DFT results

Calculations on Ti2Ni2Cu2InAl [P-4m2] with HSE yield a density of states N(E) averaged over approximately EF ± 0.4 eV of 0.353 states/eV per atom.
With r²SCAN, we obtain for a neutral native N interstitial in SnY2CaN [No. 123] (30-atom simulation cell) a density of states N(E) averaged over approximately EF ± 0.4 eV of 0.350 states/eV per atom.
Calculations on Pd3Tl2Se2 [R-3m] with rev-vdW-DF2 yield a density of states N(E) averaged over approximately EF ± 0.4 eV of 0.540 states/eV per atom.
With DFT-LDA, we obtain for Bi substituting for Si (9-fold site) in LaNi6Si4 [P-6m2] (1 in 12) a density of states N(E) averaged over approximately EF ± 0.4 eV of 0.584 states/eV per atom.
With r²SCAN+SOC, we obtain for Ta substituting for Nb in cubic perovskite BaNbO3 [Pm-3m] (1 in 7) a density of states N(E) averaged over approximately EF ± 0.4 eV of 0.250 states/eV per atom.
With TM, we obtain for a Pd-on-Ag substitution in AgSrBa3 [No. 221] (14.3% Pd-doped) a density of states N(E) averaged over approximately EF ± 0.4 eV of 1.284 states/eV per atom.
Calculations on a neutral C antisite on the N site (site 3 of 3) in Nb2Ti2CN3 [No. 99] (32-atom simulation cell) with HSE yield a density of states N(E) averaged over approximately EF ± 0.4 eV of 0.332 states/eV per atom.
With AM05, we obtain for a neutral Ti antisite on the Cu site (next to 4 Co, 4 Cu and 6 Ti) in Cu3CoTi4 [No. 107] (32-atom simulation cell) a density of states N(E) averaged over approximately EF ± 0.4 eV of 0.992 states/eV per atom.
With DFT-LDA, we obtain for a Pb-on-Ga substitution in GaZn2Sc [No. 123] (substitution level 1/8) a density of states N(E) averaged over approximately EF ± 0.4 eV of 0.526 states/eV per atom.
With r²SCAN, we obtain for a neutral Rh-on-Au antisite (next to 2 Au and 6 Bi) in RhAu2Bi4 [C2/m] (28-atom cell) a density of states N(E) averaged over approximately EF ± 0.4 eV of 0.462 states/eV per atom.
With r²SCAN+SOC, we obtain for a neutral Pt antisite on the Ge site (3-fold site) in Pd2Pt2La3Ge4 [No. 71] (33-atom simulation cell) a density of states N(E) averaged over approximately EF ± 0.4 eV of 0.608 states/eV per atom.
Calculations on NbNaCs2OF5 [No. 107] with r²SCAN+SOC (remark: doubtful: the average over energy may be far from the value at the Fermi level itself, and can even change the other way) yield a density of states N(E) averaged over approximately EF ± 0.4 eV of 0.281 states/eV per atom.
Calculations on a neutral Rh monovacancy (site 2 of 2) in ordered W0.5Mo0.5Rh [No. 25] (32-atom simulation cell) with TM yield a density of states N(E) averaged over approximately EF ± 0.4 eV of 0.812 states/eV per atom.
With HSE, we obtain for Ga substituting for Si in Hf3Ni4Ge2Si2 [C2/m] (1 in 6) a density of states N(E) averaged over approximately EF ± 0.4 eV of 0.256 states/eV per atom.
Calculations on WAs2 [No. 12] with TM yield a density of states N(E) averaged over approximately EF ± 0.4 eV of 0.403 states/eV per atom.
Calculations on ZrCo5 [F-43m] with DFT-LDA yield a density of states N(E) averaged over approximately EF ± 0.4 eV of 1.466 states/eV per atom, a spin polarization ratio near the Fermi energy of -67.26 % and a largest on-site spin moment of 1.651 μB.
Calculations on a neutral Nb monovacancy in NbTiO4 [No. 51] (24-atom simulation cell) with HSE yield a density of states N(E) averaged over approximately EF ± 0.4 eV of 0.077 states/eV per atom, a spin polarization ratio near the Fermi energy of -100 %, a net spin magnetic moment per cell of 1 μB and a largest on-site spin moment of 0.423 μB.
Calculations on a Ta-on-Zr substitution in Ni9ZrMg2 [No. 166] (substitution level 1/4) with GGA-PBEsol yield a density of states N(E) averaged over approximately EF ± 0.4 eV of 1.029 states/eV per atom.
With vdW-DF2, we obtain for Fe3Ru6Ti2HfC3 [No. 12] a density of states N(E) averaged over approximately EF ± 0.4 eV of 0.486 states/eV per atom.
With TM, we obtain for antiperovskite ZnNi3C a density of states N(E) averaged over approximately EF ± 0.4 eV of 0.705 states/eV per atom.
Calculations on MoLaN2 [No. 123] with SOGGA yield a density of states N(E) averaged over approximately EF ± 0.4 eV of 0.338 states/eV per atom.
With GGA-PBEsol, we obtain for a neutral Br-on-Bi antisite in PrBi2O4Br [P4/mmm] (32-atom cell) a density of states N(E) averaged over approximately EF ± 0.4 eV of 0.821 states/eV per atom, a spin polarization ratio near the Fermi energy of 85.86 %, a net spin magnetic moment per cell of 4.006 μB and a largest on-site spin moment of 1.198 μB.
Calculations on Ta2Nb2MoSe10 [Cm] with SOGGA yield a density of states N(E) averaged over approximately EF ± 0.4 eV of 0.575 states/eV per atom.
Calculations on CsCl-type MgPd with AM05 yield a density of states N(E) averaged over approximately EF ± 0.4 eV of 0.385 states/eV per atom.